{"formula": "CF2 adsorbed on amorphous SiO2 with 4.1 Si-CH3 per nm²", "case": "coverage 0.69 per nm², intact", "xc": "r2SCAN+rVV10", "remark": "not checked against measurements; one small patch, and a learned potential made the glass; at best metastable, as a reacted form is lower in r2SCAN+rVV10", "adsorption energy, defined as E(adsorbate/surface) − E(surface) − E(free adsorbate) [eV]": -0.36}